First-principles data

GFN1-xTB (tight binding) gives ordered Ge$_{0.2}$Si$_{0.8}$C (P3m1) a conduction-band effective mass of 0.54 m0.